Calculated properties

Crystal  Case  Theory  Remark  O 1s core ionization energy (relative to the vacuum level of the surface with no adsorbate, calibrated using one experimental peak) [eV]
Si(100)-(2×1) with two Br atoms per dimer, one at each end  O atom (in Cl2MoO2; bonded to Mo, and to Si of the surface) of reacted MoO2Cl2 (turned into BrCl2MoO2 (with Br from the slab, on Si)), adsorption density 0.85 nm⁻²  PBEsol ΔSCF on r²SCAN+rVV10 geometries  its lab check passed, but had no case like this; other products may be lower; less sure, as electrons probably drifted into a level that the hole pulls down  536.29